Calculated properties

Crystal, Symmetry, Case, Theory, Remark, Result, experimental value
FeB-type HfSi, -, -, r²SCAN, -, density of states within about 0.2 eV of the Fermi level 0.208 states/eV per atom, -
CaPbTe₂ (112̄0) surface, R3̄m, 4.5 Å slab, PBE0@PBE, -, calculated smallest direct gap 3.718 eV, -
TiWBSe, P6̄m2, "S-for-Se substitution (S_Se) (next to 6 W), site fraction 1/8", GGA-PBEsol, -, lattice constant a 3.294 Å; lattice constant c 11.57 Å; mean distance from the doped site to its 6 nearest neighbours 2.502 Å; change in volume per atom -0.856 %, -
GaAlNP, P3m1, -, GGA-PBEsol, -, lattice constant a 3.459 Å; lattice constant c 5.801 Å; density 3.914 g/cm³; mean distance to the nearest neighbour 2.058 Å; shortest distance between two atoms 1.975 Å, -
TaRu₃, Pm3̄m, "vanadium-for-Ta substitution, site fraction 1/8", r²SCAN, -, lattice constant a 3.866 Å; mean distance from the doped site to its 12 nearest neighbours 2.679 Å; change in volume per atom -0.859 %, -
BaCoNiAs2, I-4m2, -, GGA-PBE, -, density of states within about 0.2 eV of the Fermi level 0.915 states/eV per atom; spin polarisation near the Fermi level -14.21 %; largest spin moment on one atom 0.929 μB, -
ordered Ta₀.₂₅Nb₀.₇₅NO, Cm, -, GGA-PBEsol, doubtful, hole mass (harmonic mean over directions) 1.222 m_e, -
Ti2VN3, I4/mmm, "(001) surface, 12.5 Å film", r²SCAN, -, density of states within about 0.2 eV of the Fermi level 0.511 states/eV per atom, -
ordered K₀.₈Na₀.₂Cl, R3̄m, -, WC, -, energy of formation -2.12 eV/atom, -
PdNiSi₂ (010) surface, P2₁/m, 10.1 Å slab, LDA, -, mean distance to the nearest neighbour 2.270 Å; distance between the film's outermost nuclei 8.309 Å; shortest distance between two atoms 2.181 Å, -
NiAg₃ (111) surface, Pm3̄m, 4.5 Å slab, GGA-PBEsol, -, calculated band gap 0.00 eV, -
IrPtGe₂ (100) surface, Pmn2₁, 3.6 Å slab, LDA, -, surface energy 1.37 J/m2, -
CoCuTe₄ (001) surface, P2₁/c, 12.7 Å slab, GGA-PBEsol, -, density of states within about 0.2 eV of the Fermi level 0.588 states/eV per atom, -
TiPtSi₂ (100) surface, Pmn2₁, 3.6 Å slab, GGA-PBEsol, doubtful: it includes the strain energy of another functional's geometry, surface energy 1.70 J/m2, -
ZrOS, P3m1, "2D sheet, 2-layer stack", LDA, doubtful, electron affinity 3.39 eV, -
GeSi₂O₆, C2, "Al-for-Si substitution (Al_Si), x_Al = 25%", LDA, -, net spin moment of the cell 1 μB; largest spin moment on one atom 0.151 μB, -
akimotoite (MgSiO₃), -, -, revPBE+D3(BJ), doubtful: the cell isn't fully relaxed, calculated band gap 6.11 eV, "MgSiO3 (enstatite, Pbca): band gap = 8.8 eV (300 K, normal-incidence specular reflectance)"
Si₄C, Cm, "neutral vacancy on the Si sublattice (V_Si) (site 8 of 8), 30-site supercell", GGA-PBEsol, -, mean outward shift of the defect site's first shell of neighbours -0.469 Å; largest shift of a host atom 0.591 Å, -
WRe, -, "(010) thin film, t_film ≈ 9 Å, surface ∥ parent {110}_cubic, outermost Re → Ru", LDA, -, density of states within about 0.2 eV of the Fermi level 1.325 states/eV per atom, -
Zr₃C₂, R3̄c, -, LDA, -, density of states within about 0.4 eV of the Fermi level 0.637 states/eV per atom, -
BaTiS₃, Pm3̄m, -, r²SCAN, -, lattice constant a 4.820 Å; density 4.173 g/cm³; mean distance to the nearest neighbour 2.610 Å; mean distance from S to its 2 nearest neighbours 2.410 Å, -
MgPtHgSi, P6₃mc, "Zn-for-Hg substitution (Zn_Hg), site fraction 1/8", PET-OMAD-S (machine-learned potential), -, substitution energy -0.39 eV, -
demicheleite-(Cl) (BiSCl), -, "neutral vacancy on the Cl sublattice (V_Cl), 24-atom host supercell, chemical potentials taken from the elemental phases", MACE-MPA-0 (machine-learned potential), doubtful: it includes the strain energy of another functional's geometry, defect formation energy 2.00 eV, -
Ba₂ZrPbO₆, Fm3̄m, -, MACE-MPA-0+D3(BJ) (machine-learned potential), -, energy of formation -2.71 eV/atom, -